DFT results

With r²SCAN+rVV10 on rev-vdW-DF2 geometries, we obtain for an ordered monolayer of the thiol C4H10S (R-SH → RS* + ½ H2, R = butyl) on clean Al(111) (4.84 molecules per nm², 1 per cell) (remark: not checked against measurements) a bare-surface work function Φ0 of 4.20 eV.